DFT results

When an In atom (bonded to 4 O; to 5 O without the defect; 2.10 Å from the defect) at an O vacancy holding one H (charge +1; as H on metal; the missing O was bonded to 1 In, 1 Ga and 1 Zn; nearest metals In at 2.1 Å, Zn at 2.4 Å, Ga at 3.3 Å, In at 3.5 Å and Zn at 3.7 Å) in amorphous InGaZnO4 of low density (5.24 g/cm³) is calculated with LAK on r2SCAN geometries (remark: such values missed their lab check, which had only other elements; a learned potential made the glass; includes a lasting rearrangement of the glass), the quadrupole coupling C_Q of ¹¹⁵In is -252 MHz.
When polar Pca2₁ Hf0.5Zr0.5O2 containing La on 6.25% of cation sites together with compensating O-site vacancies on 1.56% of O sites (Hf15Zr15La2O63 SQS (one configuration), (001) film, in-plane strain +3% biaxial, single domain, long axis labelled 1, polarization axis labelled 3 with its sense taken from the fluorite parent) is calculated with GGA-PBEsol (remark: not checked against measurements), the piezoelectric constant e33 is -2.62 C/m², the piezoelectric constant e31 is -4.47 C/m², the piezoelectric constant e32 is -2.65 C/m², the piezoelectric constant e15 is -0.89 C/m² and the piezoelectric constant e24 is 0.18 C/m².
When the reaction Si-H + NH3 → Si-NH2 + H2 of one molecule with one Si-H bond in hydrogenated amorphous silicon carbonitride (SiCN:H) with 39% H (modelled as Si36N22C28H54) (at one 1.47 Å bond picked as typical, with the attacked Si bonded to 1 H and 3 N, and the leaving H to 1 Si, before the molecule comes) is calculated with r2SCAN+rVV10 (remark: the glass is a bond-switching model), the Bader charge of the attacked Si is 2.98 e and the Bader charge of the leaving H is -0.66 e.
When the gas-phase reaction SiMeCl3 + HF → SiMeFCl2 + HCl is calculated with CCSD(T)//PBE0-D3(BJ), the reaction enthalpy at 298 K is -51.7 kJ/mol.
When a Ga atom (bonded to 5 O; 2.71 Å from the defect) at an O vacancy holding one H (charge +1; as H on metal; the missing O was bonded to 1 Ga and 3 Zn; nearest metals Zn at 1.7 Å, Zn at 1.9 Å, Zn at 2.1 Å, Ga at 2.7 Å and In at 3.5 Å) in amorphous multicomponent oxide with In, Ga and Zn cations in a mole ratio of 1:2:1 is calculated with HSE06 on r2SCAN geometries (remark: such values missed their lab check; a learned potential made the glass; the sign means little, as η is near 1), the quadrupole coupling C_Q of ⁷¹Ga is -25.4 MHz.
When the aqueous species TeOF5⁻ (singlet with an octahedral ligand arrangement) is calculated with B3LYP-D4/C-PCM with 12 explicit outer waters, the mean bond length from Te to F is 1.925 Å, the mean bond length from Te to oxo is 1.829 Å, the number of hydrogen bonds donated to the outer waters is 0.00 and the number of hydrogen bonds accepted from the outer waters is 3.
When the gas-phase dissociative electron attachment e⁻ + Mo(NtBu)2Me2 → Mo(NtBu)2Me + CH3⁻ is calculated with B2GP-PLYP-D3(BJ)//ωB97X-D3(BJ) (remark: not checked against measurements), the thermochemical threshold energy at 0 K is 3.12 eV.
We ran r2SCAN with half a core hole on an O atom (neighbours In at 2.10 Å (which has 5 O), In at 2.11 Å (6 O), In at 2.15 Å (6 O)) in amorphous multicomponent oxide with In, Ga and Zn cations in a mole ratio of 5:1:3 (non-defective cell, melt-quench realization 1, spectrum broadened by 1 eV, photon energies calibrated using the experimental ZnO peak) (remark: such values missed their lab check; a learned potential made the glass) and found that its peak energy of the O K-edge absorption (5th of 5 peaks) is 547.3 eV.
We ran HSE06 on r2SCAN geometries on a Ga atom (neighbours O at 1.80, 1.82 and 1.86 Å; nearest metal Zn at 2.91 Å; 1.6 Å from the defect) with the most spin in its sphere at an O vacancy (charge +1; the missing O was bonded to 1 In, 1 Ga and 2 Zn; nearest metals Ga at 1.6 Å, In at 2.1 Å, Zn at 2.2 Å, Zn at 2.9 Å and Zn at 2.9 Å) in amorphous multicomponent oxide with In, Ga and Zn cations in a mole ratio of 5:1:6 (remark: not checked against measurements; a learned potential made the glass; it may ionize in a larger cell; this method's Ga and In couplings were 30 to 70% too small in two measured radicals; the isotropic part lacks core polarization; this form is never the stable one in HSE06) and found that its isotropic ⁶⁹Ga hyperfine coupling is 751 MHz, its principal ⁶⁹Ga hyperfine value (smallest in size) is 698 MHz, its principal ⁶⁹Ga hyperfine value (middle in size) is 699 MHz and its principal ⁶⁹Ga hyperfine value (largest in size) is 856 MHz.
We ran HSE06 on an O vacancy with added H near the interface of amorphous SiO2 on amorphous InGaZnO4 (1.3 Å into the amorphous InGaZnO4 from interface 1) (remark: one site in one model; the passivant doesn't stay bonded at the defect) and found that its net spin moment (charge state +2) is 1 μB, its length of the H atom's shortest bond, to O (charge state +2) is 0.997 Å, its intrinsic atomic orbital (IAO) charge of the H atom (charge state +2) is 0.38 e and its largest Hirshfeld spin of one atom, on Ga (charge state +2) is 0.38 μB.
We ran r²SCAN on a H–Si defect pair (H(i)–Si(In)) in bixbyite In2O3 (Ia-3) (charge +2, C1 symmetry, local vibrational mode: the 2nd highest of 7, a bend or wag of H across its bond to O) and found that its harmonic wavenumber is 1010 cm-1 and its harmonic wavenumber (¹⁸O in place of ¹⁶O at an O 0.98 Å from the defect's H) is 1008 cm-1.
When the unimolecular decomposition of SeI3(g) to SeI2(g) and I(g) is calculated with CCSD(T)//ωB97X-D3(BJ) (remark: not checked against measurements), the bond dissociation energy at 0 K is 0.22 eV.
When the reaction [C4H9S]* + Ru(tmm)(CO)3 → [C4H9S]Ru(tmm)(CO)2* + CO (Ru(tmm)(CO)3 = tricarbonyl(trimethylenemethane)ruthenium) at a full inhibitor layer of butanethiol (bound by BuSH → C4H9S* + ½ H2; 6.1 per nm²) on bare Co(0001) (1.47 nm² cell, gas at 10 Pa) is calculated with transition-state theory on optB88-vdW//r2SCAN+rVV10 (remark: not checked against measurements; from a constrained structure, not a true saddle; with estimated vibrations), the log10 of the rate constant of the reaction from the adsorbed state in s⁻¹ (250 °C) is -60.4.
We ran harmonic transition-state theory on optB88-vdW//rev-vdW-DF2 on the reaction N2H4* → NH2NH* + H* on Mo(110) precovered with 8.0 O per nm² (1.12 nm² cell) (remark: the same calculation in rev-vdW-DF2 missed its lab check on clean surfaces' barriers; the barrier may be too high, as the path starts above the reactants' lowest state; any barrier to entering the layer is left out) and found that its log10 of the reaction probability per collision from the gas (300 °C, if the layer doesn't block it) is 0.0.
We ran rev-vdW-DF2 on CH2C adsorbed on Si/Ti-terminated C54-TiSi2(131) (axes a < b < c) (remark: this method missed its lab check) and found that its formation energy (against CH4(g) and H2(g)) is 1.70 eV.
We ran RPBE on r2SCAN geometries on the recoil ejection of Cl from the surface of bare TiN(100) + 11.2 Cl/nm² (outermost Cl atom with 1 Cl-Ti bond to the surface, recoil along the outward surface normal, 0.71 nm² cell, 0 K) (remark: not checked against measurements) and found that its frozen-atom removal energy (to take neutral Cl far away with every atom frozen) is 3.11 eV.
We ran one-shot HSE06 on r2SCAN+rVV10 orbitals and geometries on a free-standing (10-10) film of 6 cation layers cut from wurtzite (P63mc) ZnO (2×1 cell, with 2 HCl taken up on each face per 34 Å² cell) (remark: not checked against measurements; sensitive to the arrangement of H; the k-mesh can miss a band edge) and found that its electron affinity (from the bulk band edge, mean of both faces) is 6.10 eV.
When the Rh(211) surface with adsorbed Rh(CF3C(O)CC(CF3)O) is calculated with rev-vdW-DF2, the net Bader charge on the adsorbate is -0.69 e, the work function change on adsorption (one adsorbate per 1.78 nm²) is 0.41 eV and the highest harmonic wavenumber of the adsorbate is 1429 cm-1.
When NaCl-type GaN with Er substituting 33.3% of the cations (0 GPa, Ga32Er16N48 quasirandom supercell, single configuration) is calculated with LDA (remark: not checked against measurements), the lattice constant a is 4.475 Å.
When a surface O atom (bonded to H and Al, and to Si of the adsorbate; 0.5 Å below the adsorbate-free surface's top heavy atom) beside intact adsorbed SiBr4 on amorphous Al2O3 with 7.2 OH per nm² (coverage 0.90 per nm²) is calculated with r2SCAN+rVV10 (remark: one small patch, and a learned potential made the glass; the surface is metastable, as it has a lower form; at best metastable, as a reacted form is lower), the bond length O-H is 0.98 Å, the bond length O-Al is 1.97 Å and the bond length O-Si (to the adsorbate) is 1.71 Å.
When dissociative electron attachment to gas-phase SnCl2(py) yielding Cl⁻ and SnCl(py) (py: pyridine) is calculated with PBE0-D3(BJ)//ωB97X-D3(BJ) (remark: not checked against measurements), the thermochemical threshold energy at 0 K is 0.50 eV.
We ran harmonic transition-state theory on RPBE//rev-vdW-DF2 on EtCp–SiI3 bond cleavage in adsorbed cyclo[C(CH2CH3)(SiI3)CHCHCHCH] on Si-terminated NiSi2(111) (both fragments adsorbed) and found that its log10 of the backward rate constant in s⁻¹ (300 °C, per site at unit coverages) is -4.5 and its log10 of the reaction probability per collision from the gas (300 °C) is -17.3.
When Re migration by the vacancy mechanism in hcp Ru (P63/mmc) (path: the lowest for long-range travel, on Ru's site, paired with a vacancy of Ru) is calculated with r²SCAN (remark: a rival form or path lies close; the same calculation in PBEsol missed its lab check), the lowest principal value of the saddle's elastic dipole less the ground state's orientation average (positive if it expands the crystal) is 1.2 eV, the middle principal value of the saddle's elastic dipole less the ground state's orientation average (positive if it expands the crystal) is 2.0 eV and the highest principal value of the saddle's elastic dipole less the ground state's orientation average (positive if it expands the crystal) is 13.9 eV.
We ran r2SCAN+rVV10//rev-vdW-DF2 on the surface reaction Ta(CH3C(CH2)(CH3)N)(ads) → Ta(ads) + CH3C(CH2)(CH3)N(ads) on TaSi2(10-12) (Si termination) (remark: the same calculation in rev-vdW-DF2 missed its lab check; the saddle has no imaginary mode on a rigid slab; the surface itself rearranges) and found that its activation barrier from the adsorbed reactant is 1.75 eV.